Calculations on Zr$_2$AlC MAX phase (space group P6$_3$/mmc) (-0.5% uniaxial strain parallel to [0001]) with r²SCAN yield a N(E) within ~0.2 eV of E$_F$ of 0.314 states/eV per atom, an E$_{strain}$ of 0.290 meV per atom and a longitudinal stress in uniaxial tension (+) or compression (−) of -1.075 GPa.
With r²SCAN, we obtain for α-Ti (space group P63/mmc) (+1.8% shear strain between [0001] and [1-100]) a N(E) within ~0.2 eV of E$_F$ of 0.909 states/eV per atom, an average Fermi velocity of 3.109 10⁵ m/s, an E$_{strain}$ of 0.971 meV per atom and a shear stress component of 0.988 GPa.
Calculations on NbMoN$_2$ (space group P$\bar{3}$m1) (-2% uniaxial strain parallel to [0001]) with DFT-LDA yield a N(E) within ~0.2 eV of E$_F$ of 0.370 states/eV per atom, an E$_{strain}$ of 9.926 meV per atom and a longitudinal stress in uniaxial tension (+) or compression (−) of -15.59 GPa.
With GGA-PBEsol, we obtain for CuO (space group P42/mmc) (+1% uniaxial strain along [110]) a N(E) within ~0.2 eV of E$_F$ of 0.559 states/eV per atom and an average Fermi velocity of 2.968 10⁵ m/s.